r2SCAN+rVV10 run on a-Si₃N₄ with 4.3 NH₂/nm² and 4.3 NH/nm², reaction [C6H4N3]* + Mo(CO)6 → [C6H4N3]Mo(CO)5* + CO at a full inhibitor layer of benzotriazole (bound by benzotriazole + NH2* → C6H4N3* + NH3; 3.4 per nm²), less one molecule per cell,, 1.16 nm² periodic slab model (remark: not checked against measurements; its edge-sharing tetrahedra may be unusually reactive; one patch of a glass that a learned potential made; the slab has a lower form) finished: reaction energy with the products still adsorbed, referenced to the separated reactants = 0.37 eV